[RPBE] cubic Fe (elemental iron) in Im-3m, interstitial Cl atom, ferromagnetic, under 1 bar of Cl2, if no compound forms (remark: not checked against measurements; the small cell strains the interstitial, raising its energy): log10 of the solubility in Cl atoms per host atom (100 °C) = -69.5, log10 of the solubility in Cl atoms per host atom (400 °C) = -40.4, log10 of the solubility in Cl atoms per host atom (800 °C) = -26.9
[RPBE on rescaled r2SCAN geometries] cubic V (vanadium metal) in Im-3m, Cl–vacancy complex, vacancies in equilibrium, under 1 bar of Cl2, if no compound forms (remark: not checked against measurements; run without spin, though r2SCAN would give the crystal moments): log10 of the solubility in Cl atoms per host atom (100 °C) = -23.8, log10 of the solubility in Cl atoms per host atom (400 °C) = -14.6, log10 of the solubility in Cl atoms per host atom (800 °C) = -10.3
[PBEsol on rescaled r2SCAN geometries] tetragonal titanium aluminum nitride TiAlN2 in I4_1/amd, interstitial Cl atom, Cl takes a site of N and pushes that atom out, under 1 bar each of HCl and H2, if no compound forms (remark: not checked against measurements; the small cell strains the interstitial, raising its energy): log10 of the solubility in Cl atoms per host atom (100 °C) = -113.1, log10 of the solubility in Cl atoms per host atom (400 °C) = -64.9, log10 of the solubility in Cl atoms per host atom (800 °C) = -42.5